DFT results

crystal & symmetry & system & theory & remark & result \\
\hline
trigonal ReNbSeTe$_3$ & No. 156 & - & rVV10 & - & lowest optical-branch frequency at the BZ center (negative for an imaginary mode) 22.48 1/cm \\
L12 Pt$_3$Hf & No. 221 & (001) plane strained biaxially by -2.25% & DFT-PBEsol & - & lowest optical-branch frequency at the BZ center (negative for an imaginary mode) 110.0 1/cm \\
Mo4Ni3 & P6/mmm & - & PET-OMat-S (machine-learned potential) & - & lowest optical-branch frequency at the BZ center (negative for an imaginary mode) 83.39 1/cm \\
ZrRhNiCu & Pmmm & +4.5% uniaxial strain along [001] & PET-OMAD-S (machine-learned potential) & - & lowest optical-branch frequency at the BZ center (negative for an imaginary mode) 130.5 1/cm \\
Y4AgGa & P4/mmm & - & MACE-MPA-0 (machine-learned potential) & - & lowest optical-branch frequency at the BZ center (negative for an imaginary mode) 54.92 1/cm \\
orthorhombic Mg$_3$Se$_2$Te & No. 44 & - & DFT-PBEsol & - & lowest optical-branch frequency at the BZ center (negative for an imaginary mode) 55.59 1/cm; mean high-frequency relative permittivity 5.120; isotropically averaged refractive index n(λ → ∞) 2.263 \\
La2InTe & P4/mmm & - & DFT-HSE06 & - & lowest optical-branch frequency at the BZ center (negative for an imaginary mode) 54.24 1/cm \\
Zn2Ga2O5 & R3m & on the lattice of Cd2Ga2O5 & DFT-r2SCAN & - & lowest optical-branch frequency at the BZ center (negative for an imaginary mode) 55.65 1/cm \\
tetragonal Ca$_2$SrBaSb$_2$O & No. 107 & - & PBEsol0 & - & lowest optical-branch frequency at the BZ center (negative for an imaginary mode) 66.92 1/cm \\
Zn2Ga3AlO8 & R-3m & -3% biaxial strain in the (0001) plane & DFT-PBEsol & - & lowest optical-branch frequency at the BZ center (negative for an imaginary mode) 115.2 1/cm; mean high-frequency relative permittivity 3.976; isotropically averaged refractive index n(λ → ∞) 1.994; optical birefringence (extraordinary minus ordinary) 0.015 \\
YRuRh$_2$C & P4/mmm & - & DFT-PBEsol & - & lowest optical-branch frequency at the BZ center (negative for an imaginary mode) 107.9 1/cm \\
Zr8AgAuIn2 & C2/m & +3% biaxial strain in the (001) plane, other dimensions held & DFT-r2SCAN & - & lowest optical-branch frequency at the BZ center (negative for an imaginary mode) 46.13 1/cm \\
tetragonal TiAg$_2$CdS$_4$ & No. 82 & - & DFT-r2SCAN & - & lowest optical-branch frequency at the BZ center (negative for an imaginary mode) 31.67 1/cm; mean high-frequency relative permittivity 7.194; isotropically averaged refractive index n(λ → ∞) 2.682 \\
trigonal HgPb$_2$SSe$_2$ & No. 156 & constrained to the Cd$_2$HgSSe$_2$ lattice & DFT-r2SCAN & doubtful: a control may not isolate what it is meant to, or may not be quite as described & lowest optical-branch frequency at the BZ center (negative for an imaginary mode) -33.51 1/cm \\
monoclinic PtHf$_3$Se$_6$Te$_2$ & No. 10 & - & r2SCAN+D3(BJ) & - & lowest optical-branch frequency at the BZ center (negative for an imaginary mode) -77.51 1/cm \\
tetragonal AlAg$_8$ & No. 139 & under biaxial strain of +3% in the (110) plane, other dimensions fixed & DFT-PBEsol & - & lowest optical-branch frequency at the BZ center (negative for an imaginary mode) 69.44 1/cm \\